Simulation summary

According to HSE06, a neutral Al vacancy defect (4-fold site) in Al3Co2Nb (P4/mmm) (24-atom cell, μi = μi(pure element)) (remark: doubtful: it includes the strain energy of another functional's geometry) has a defect formation enthalpy ΔHf of 3.22 eV. At the MACE-MPA-0 (machine-learned potential) level, a neutral Sn vacancy defect (site 2 of 2) in Ge4Si3Sn (Pm) (32-atom cell, μi = μi(pure element)) shows a defect formation enthalpy ΔHf of 1.36 eV. According to r²SCAN, neutral H at an interstitial site in BaGe2PdRh (I-4m2) (25-atom cell, μi = μi(pure element)) has a defect formation enthalpy ΔHf of 0.50 eV. At the SG4 level, a neutral La vacancy in SrLaRu2Si2 (P4mm) (24-atom cell, from the pure elements) shows a defect formation enthalpy ΔHf of 3.02 eV. According to MACE-MPA-0 (machine-learned potential), neutral interstitial Se in Sc2Se3 (P-31c) (40-atom supercell, Se-rich conditions) has a defect formation enthalpy ΔHf of 1.24 eV. At the r²SCAN level, a neutral Ru antisite on the P site (6-fold site) in P4Ru6Sc (P-6m2) (33-atom cell, μi = μi(pure element)) shows a defect formation enthalpy ΔHf of 3.66 eV. At the r²SCAN level, a neutral As vacancy defect (site 1 of 2) in As2BiLa4Te (P2/m) (32-atom cell, μi = μi(pure element)) shows a defect formation enthalpy ΔHf of 4.57 eV. At the PBEsol+D3(BJ) level, a neutral Ca vacancy defect in BiCa2O4 (Fd-3m) (56-atom cell, μi = μi(pure element)) (remark: doubtful: it includes the strain energy of another functional's geometry) shows a defect formation enthalpy ΔHf of 7.26 eV. At the SOGGA level, a neutral C interstitial in Pd13Cu3 (Amm2) (32-atom cell, Pd-rich) (remark: doubtful: it includes the strain energy of another functional's geometry) shows a defect formation enthalpy ΔHf of 0.09 eV. According to r2SCAN+D3(BJ)-ATM, a neutral S vacancy defect (site 2 of 3) in Hg2S3SeZn2 (Pm) (32-atom cell, μi = μi(pure element)) (remark: doubtful: it includes the strain energy of another functional's geometry) has a defect formation enthalpy ΔHf of 2.36 eV. According to PBEsol, a neutral Ta vacancy defect (site 3 of 4) in C4NbTa4V3 (P3m1) (48-atom cell, μi = μi(pure element)) has a defect formation enthalpy ΔHf of 5.28 eV. According to PBEsol, a neutral Si vacancy defect (next to 2 Si and 8 W) in NiSi6W9 (C2) (32-atom cell, μi = μi(pure element)) has a defect formation enthalpy ΔHf of 1.81 eV. According to PBEsol, neutral Li at an interstitial site in CsF6HgRb (P3m1) (27-atom cell, μi = μi(pure element)) has a defect formation enthalpy ΔHf of -5.08 eV. At the PBEsol level, a neutral Si vacancy defect (9-fold site) in Ni4Si4Ti3 (C2/m) (33-atom cell, μi = μi(pure element)) shows a defect formation enthalpy ΔHf of 3.64 eV. At the LDA level, a neutral Sn vacancy defect (next to 3 S) in SSeSn2 (R3m) (28-atom cell, μi = μi(pure element)) (remark: doubtful: it includes the strain energy of another functional's geometry) shows a defect formation enthalpy ΔHf of 0.93 eV. At the r²SCAN level, a neutral Ba antisite on the Sr site (next to 6 Ba and 6 Sr) in Ba2Sr7 (P-31m) (27-atom supercell, Ba-rich conditions) shows a defect formation enthalpy ΔHf of 0.09 eV.